r2SCAN on HSE06 geometries gives Ti on Hf's site in HfO2 (Pca21) (charge +1, spin 1/2, about C1 symmetry, nucleus: Hf with 7 O at 2.09 to 2.23 Å, 2.13 Å from the atom with the most spin) (remark: a lower, rearranged state exists; the electron may be partly the host's own) a net spin within the atom's Voronoi cell of -0.008 electrons.